Computed values

The (1 1 0) face of CaC2-type CeC₂ (film thickness 7.9 Å) was studied in HSE06, where its near-Fermi-level density of states (DOS, window half-width ≈ 0.2 eV) equals 0.806 states/eV per atom.

The (1 1 0) face of Ir₄Rh (I4/m, tetragonal) (film thickness 8.5 Å) was studied in v2-sregTM, where its near-Fermi-level density of states (DOS, window half-width ≈ 0.2 eV) equals 1.388 states/eV per atom.

The (0001) surface of Mn3Sn (P63/mmc) (6.4 Å film) was studied in PBEsol, where its near-Fermi-level density of states (DOS, window half-width ≈ 0.2 eV) equals 1.377 states/eV per atom, its spin polarization near the Fermi level equals 1.91 % and its largest single-site spin moment (m_max) equals 2.244 μB.

Li₃NdBi₂ (P3̄m1, trigonal) was studied in r2SCAN, where its near-Fermi-level density of states (DOS, window half-width ≈ 0.2 eV) equals 1.118 states/eV per atom, its spin polarization near the Fermi level equals 80.68 % and its largest single-site spin moment (m_max) equals 3.102 μB.

Within r2SCAN, the (112̄0) face of ScZrPSe (R3m, rhombohedral) (film thickness 7.3 Å) is found to have a near-Fermi-level density of states (DOS, window half-width ≈ 0.2 eV) of 0.570 states/eV per atom.

Within HSE06, the (1 1 0) face of ZrCu₂Zn (Fm3̄m, cubic) (film thickness 8.7 Å) is found to have a near-Fermi-level density of states (DOS, window half-width ≈ 0.2 eV) of 0.245 states/eV per atom.

Within HSE12s, the (110) surface of Ta5Mo4Ni (P4/mmm) (9.0 Å film) is found to have a near-Fermi-level density of states (DOS, window half-width ≈ 0.2 eV) of 0.577 states/eV per atom.

The (10-10) surface of Zr2Ni4GaSb (P-3m1) (3.6 Å film) was studied in HSE03+SOC, where its near-Fermi-level density of states (DOS, window half-width ≈ 0.2 eV) equals 0.632 states/eV per atom.

Within WC, the (0 1 0) face of TaVWSi₆ (Fmm2, orthorhombic) (film thickness 15.8 Å) is found to have a near-Fermi-level density of states (DOS, window half-width ≈ 0.2 eV) of 0.457 states/eV per atom.

Within vdW-DF-cx, RhNi₃ (Pm3̄m, cubic) is found to have a near-Fermi-level density of states (DOS, window half-width ≈ 0.2 eV) of 1.736 states/eV per atom, an average vF of 2.361 10⁵ m/s, a spin polarization near the Fermi level of -42.52 % and a largest single-site spin moment (m_max) of 0.634 μB.

Within PBEsol, the (0001) surface of NbMo6 (R-3m) (19.1 Å film) is found to have a near-Fermi-level density of states (DOS, window half-width ≈ 0.2 eV) of 0.695 states/eV per atom.

BaPtIn₂ (Cmcm, orthorhombic) was studied in HSE06, where its near-Fermi-level density of states (DOS, window half-width ≈ 0.2 eV) equals 0.353 states/eV per atom.

A thin film exposing the (001) face of Fe₂Co (approx. thickness: 12 Å, orientation: {110} (parent cubic basis), substitution: Mn for outermost Fe) was studied in PBEsol (remark: doubtful), where its near-Fermi-level density of states (DOS, window half-width ≈ 0.2 eV) equals 1.318 states/eV per atom.

Within HSE06, the (0001) surface of Pd2Sn4Sb (R-3m) (9.5 Å film) is found to have a near-Fermi-level density of states (DOS, window half-width ≈ 0.2 eV) of 0.417 states/eV per atom.

Within r2SCAN, a thin film exposing the (101̄0) face of MgCu₃Zn₂ (approximately 11 Å thick, with Ag on the outermost Cu sites) (remark: doubtful) is found to have a near-Fermi-level density of states (DOS, window half-width ≈ 0.2 eV) of 0.370 states/eV per atom.

Within r2SCAN+D3(BJ), the (1 0 0) face of Ba₂Au₂Sn (Immm, orthorhombic) (film thickness 7.1 Å) (remark: doubtful) is found to have a near-Fermi-level density of states (DOS, window half-width ≈ 0.2 eV) of 0.466 states/eV per atom.

The (0001) face of MnPt₃ (P6₃/mmc, hexagonal) (film thickness 11.2 Å) was studied in PBEsol, where its near-Fermi-level density of states (DOS, window half-width ≈ 0.2 eV) equals 0.996 states/eV per atom and its largest single-site spin moment (m_max) equals 3.895 μB.

Within LDA, the (1 0 0) face of YAsO (Imm2, orthorhombic) (film thickness 5.9 Å) (remark: doubtful: the cell's symmetry or starting geometry may have kept it from a lower structure) is found to have a near-Fermi-level density of states (DOS, window half-width ≈ 0.2 eV) of 0.235 states/eV per atom.

The (112̄0) face of CaPtP (P6₃/mmc, hexagonal) (film thickness 8.0 Å) was studied in r2SCAN, where its near-Fermi-level density of states (DOS, window half-width ≈ 0.2 eV) equals 0.634 states/eV per atom.

Ag₂MoBr₆ (R3̄, rhombohedral) was studied in LDA, where its near-Fermi-level density of states (DOS, window half-width ≈ 0.2 eV) equals 0.528 states/eV per atom, its spin polarization near the Fermi level equals 99.32 % and its largest single-site spin moment (m_max) equals 1.676 μB.

The (112̄0) face of SrCu (R3̄m, rhombohedral) (film thickness 4.3 Å) was studied in r2SCAN (remark: doubtful), where its near-Fermi-level density of states (DOS, window half-width ≈ 0.2 eV) equals 0.474 states/eV per atom.

Sc₃Pd₂ (P4/mbm, tetragonal) was studied in HSE12, where its near-Fermi-level density of states (DOS, window half-width ≈ 0.2 eV) equals 0.426 states/eV per atom.

Within r2SCAN+SOC, the (112̄0) face of Hf₂GaC (R3̄m, rhombohedral) (film thickness 6.5 Å) (remark: doubtful) is found to have a near-Fermi-level density of states (DOS, window half-width ≈ 0.2 eV) of 0.628 states/eV per atom.

The (1 1 0) face of CoPt₂Cu (P4/mmm, tetragonal) (film thickness 7.6 Å) was studied in LDA, where its near-Fermi-level density of states (DOS, window half-width ≈ 0.2 eV) equals 1.247 states/eV per atom, its spin polarization near the Fermi level equals -53.98 % and its largest single-site spin moment (m_max) equals 1.994 μB.

In₂Au₂Sn (P2₁/m, monoclinic) was studied in LDA, where its near-Fermi-level density of states (DOS, window half-width ≈ 0.2 eV) equals 0.336 states/eV per atom.

Within LDA, a (100) film of Sr2RhCuO6 (about 10 Å thick, with S for the outermost O) is found to have a near-Fermi-level density of states (DOS, window half-width ≈ 0.2 eV) of 0.627 states/eV per atom, a spin polarization near the Fermi level of -22.50 % and a largest single-site spin moment (m_max) of 0.819 μB.

Within MS-B86bl, the (0 0 1) face of Sc₃SeS₂ (Immm, orthorhombic) (film thickness 5.6 Å) is found to have a near-Fermi-level density of states (DOS, window half-width ≈ 0.2 eV) of 0.822 states/eV per atom.

The (001) surface of LaBi2Sb2 (Cmcm) (7.1 Å film) was studied in PBEsol, where its near-Fermi-level density of states (DOS, window half-width ≈ 0.2 eV) equals 0.564 states/eV per atom.

Within PBEsol, the (1 0 0) face of Zr₂PdSi₂ (Immm, orthorhombic) (film thickness 5.7 Å) is found to have a near-Fermi-level density of states (DOS, window half-width ≈ 0.2 eV) of 0.678 states/eV per atom.

The (112̄0) face of La₂PTe (R3m, rhombohedral) (film thickness 12.7 Å) was studied in HSE06, where its near-Fermi-level density of states (DOS, window half-width ≈ 0.2 eV) equals 0.376 states/eV per atom.

Within HSE06, the (112̄0) face of Ti₂CSb (R3̄m, rhombohedral) (film thickness 9.6 Å) is found to have a near-Fermi-level density of states (DOS, window half-width ≈ 0.2 eV) of 0.426 states/eV per atom.

The (1 0 0) face of CsGaP (Immm, orthorhombic) (film thickness 5.8 Å) was studied in r2SCAN (remark: doubtful: the run may have ended in a false, metastable or unconverged electronic or spin state), where its near-Fermi-level density of states (DOS, window half-width ≈ 0.2 eV) equals 0.825 states/eV per atom.